At the HISS level, Y-site Si in cubic yttrium oxide (Y site, CN = 6 (O), d<sub>avg</sub> = 2.28 Å, M = 1 μB (q = 0), 0 μB (q = -1), metastable at q = 0) (remark: it has rearranged away from the named sites; one charge is never the lowest (negative U); this method missed its lab check) shows a (-/0) CTL above the VBM of 4.45 eV and a (-/0) CTL below the CBM of 1.97 eV.

According to DD-RSH-CAM, Bi-site Ba in Aurivillius-phase strontium bismuth tantalate (Cmc2<sub>1</sub>, No. 36) (remark: this method missed its lab check) has a (2+/3+) CTL above the VBM of 1.29 eV, a (2+/3+) CTL below the CBM of 3.14 eV, a (-/2+) CTL above the VBM of 1.59 eV and a (-/2+) CTL below the CBM of 2.84 eV.

According to r2SCAN with HSE06 band edges, Sc-site Pd in ScAl<sub>7</sub>N<sub>8</sub> (Cm, No. 8) (ordered alloy) (remark: less sure for a partly filled d or f shell; the host's gap may be too narrow) has a (+/2+) CTL above the VBM of 0.83 eV, a (+/2+) CTL below the CBM of 4.51 eV, a (0/+) CTL above the VBM of 1.64 eV, a (0/+) CTL below the CBM of 3.71 eV, a (-/0) CTL above the VBM of 3.01 eV and a (-/0) CTL below the CBM of 2.33 eV.

At the r2SCAN+rVV10 + spin-orbit coupling level, O_Te + O_Te (top–bottom nearest neighbors) in MoTe<sub>2</sub> (2H, free-standing monolayer) (remark: such values missed their lab check) shows a (-/0) CTL above the VBM of 1.13 eV, a (-/0) CTL below the CBM of -0.09 eV and an ε(0/-1) vs. vacuum of -3.81 eV.

At the HSE06 level, B-site Er in zinc-blende boron phosphide (F-43m, No. 216) (remark: not converged with the cell's size; 4f levels left out) shows a (0/+) CTL above the VBM of 0.29 eV and a (0/+) CTL below the CBM of 1.67 eV.

At the HSE06 level, Ga-site Be neighboring Ga-site Mg in wurtzite gallium nitride (overall spin moment 1 μB when the defect charge is +1, 0 μB when it is 0) (remark: one charge is never the lowest (negative U); the spin is unsure) shows a (0/+) CTL above the VBM of 0.46 eV and a (0/+) CTL below the CBM of 2.75 eV.

According to HISS, H in an interstitial position neighboring a native O interstitial in monoclinic hafnium oxide (net magnetization 1 μB (q = +2), 0 μB (q = +1), metastable geometry for q = +1) (remark: the pair isn't bound at some charges; one charge is only metastable; this method missed its lab check) has a (+/2+) CTL above the VBM of 1.26 eV and a (+/2+) CTL below the CBM of 5.31 eV.

According to HSE06, Cd-site K in zinc-blende cadmium telluride (remark: spin-orbit coupling matters here, and is left out; a lower state may be missing; not checked against measurements) has a (-/+) CTL above the VBM of 0.46 eV and a (-/+) CTL below the CBM of 1.11 eV.

According to DD-RSH-CAM, Pt in an interstitial position in Al<sub>7</sub>BN<sub>8</sub> (Cm, No. 8) (ordered alloy) (remark: a lower state may be missing; spin-orbit coupling matters here, and is left out; less sure for a partly filled d or f shell; a charge may not be stable; the carriers may be the host's own; this method missed its lab check) has a (4-/2-) CTL above the VBM of 5.69 eV and a (4-/2-) CTL below the CBM of 0.21 eV.

According to rev-vdW-DF2, Re on Mo's site beside O on Se's site in free-standing monolayer 2H-MoSe2 (remark: such values missed their lab check) has a (0/+) CTL above the VBM of 0.95 eV, a (0/+) CTL below the CBM of 0.55 eV, an ε(+1/0) vs. vacuum of -4.59 eV, a (-/0) CTL above the VBM of 1.64 eV, a (-/0) CTL below the CBM of -0.14 eV and an ε(0/-1) vs. vacuum of -3.90 eV.

According to DD-RSH-CAM, Ba-site Be in rhombohedral barium titanate (remark: the carriers may be the host's own; a charge may not be stable) has a (0/2+) CTL above the VBM of 1.69 eV and a (0/2+) CTL below the CBM of 3.50 eV.

At the HSE06 level, a substitutional Se dopant neighboring a substitutional Sn dopant in diamond cubic silicon (ground-state configuration in each charge state) shows a (+/2+) CTL above the VBM of 0.59 eV, a pressure coefficient of the (+2/+1) transition level relative to the valence band maximum of -4 meV/GPa and a linear pressure coefficient of E<sub>CBM</sub> − ε(+2/+1) of -14 meV/GPa.